First-principles data

InAl7N8 in Cm | PBE (remark: doubtful: it includes the strain energy of another functional's geometry) | formation energy -1.18 eV/atom
HgLi2I4 in P-42m | PET-OMAD-S (machine-learned potential) | formation energy -0.95 eV/atom
Ti5Hf2N7 in C2/m, C2/m order with 48% unlike pairs | WC (remark: doubtful: it includes the strain energy of another functional's geometry) | formation energy -1.91 eV/atom
YMn3Co in R-3m | PBE | formation energy 0.24 eV/atom
Sn2Si3GeP8 in Pm | PET-MAD-S 1.6 (machine-learned potential) | formation energy 0.10 eV/atom
GaCuSrP2 in I-4m2 | rev-vdW-DF2 | formation energy -0.58 eV/atom
HfSi2O6 in C2/c | PBEsol (remark: doubtful: it includes the strain energy of another functional's geometry) | formation energy -3.01 eV/atom
TaBaO3 in Pm-3m | PBEsol | formation energy -2.98 eV/atom
TiCoNiSi6 in P3m1 | r2SCAN (remark: doubtful: it includes the strain energy of another functional's geometry) | formation energy -0.37 eV/atom
D022 Al3Nb | MACE-MPA-0 (machine-learned potential) | formation energy -0.44 eV/atom
Zn3Ni9O16 in C2 | PBE+U | formation energy -1.18 eV/atom
Nb2AsP in Imm2 | vdW-DF-cx (remark: doubtful: it includes the strain energy of another functional's geometry) | formation energy -0.87 eV/atom